Compound  Space group  Functional  Remark  E_mix (ref. BaMgAsH and BaMgPH, both P3m1) [meV per atom]
Ba2Mg2AsPH2  P31m  PBEsol+D3  doubtful: it includes the strain energy of another functional's geometry  0.637
Ba6Mg6AsP5H6  P31m  PBEsol+D3  doubtful: it includes the strain energy of another functional's geometry  0.401